DFT results

crystal & space group & experiment & method & remark & result \\
\hline
CuTeBr bilayer & - & - & r²SCAN+rVV10 & this method failed a lab check: normal stiffness & normal stiffness 67.3 GPa/nm \\
FeGe & P4/mmm & FeGe (B20, P213): saturation moment per atom = 0.5 μB (bulk, field-saturated helimagnet) & r²SCAN & - & net magnetic moment 0.00 μB per atom \\
tin disulfide (0001) (P-3m1) on top of gallium nitride (111)A (F-43m) & - & - & r²SCAN+rVV10 & - & work of separation 1.22 J/m²; shortest distance across 1.67 Å; interface dipole 0.460 eV \\
cadmium(0001)/niobium nitride (001) & - & - & r²SCAN+rVV10 & - & work of separation 1.16 J/m²; work of adhesion (at most twice the metal's surface energy) 0.919 J/m²; contact angle 0 degrees; spacing 2.68 Å \\
a-Al2O3 covered by Sc3In & - & - & r²SCAN & a learned potential made the glass; this method failed a lab check: effective work function on HfO₂ & effective work function 3.46 eV \\
Pm-3m HoRh(110) on R3m InGaZnO4(11-20) & - & - & r²SCAN+rVV10 with HSE06 band edges & this method failed a lab check: a barrier's change between two metals on one substrate; 4f levels left out & electron barrier -0.144 eV; hole barrier 3.13 eV \\
amorphous Hf0.7Ta0.3O1.31N0.56 on GaN & - & - & r²SCAN & a learned potential made the glass & insulator density 9.31 g/cm³; insulator's optical permittivity 5.29 \\
C2/c BiVO4(010) on Cmcm CaSO4(010) & - & - & r²SCAN+rVV10 & - & work of separation 0.656 J/m²; shortest distance across 2.51 Å; interface dipole 0.0669 eV \\
TaRu(101) (P4/mmm) on top of cadmium telluride (100) (F-43m) & - & - & r²SCAN+rVV10 & - & shortest distance across 2.61 Å; interface dipole -0.900 eV \\
interface of KSb0.5Nb0.5O3 with Ba0.5Sr0.5Zr0.25Sn0.75O3, coherently strained to (001)-oriented KNbO3 & - & - & a dielectric-dependent hybrid+SOC & - & hole barrier from the first layer into the second 0.0811 eV; calculated first layer's gap 4.42 eV; calculated second layer's gap 5.29 eV \\
nickel diantimonide (110) (Pnnm) on top of copper gallium telluride (110) (I-42d) & - & - & r²SCAN+rVV10 & - & shortest distance across 2.38 Å; interface dipole 0.150 eV \\
Pm-3m Na3OCl(100) on Pm-3m SrTiO3(100) & - & - & r²SCAN+rVV10 with HSE06 band edges & - & valence offset (film less substrate) -0.486 eV; conduction offset (film less substrate) -0.160 eV \\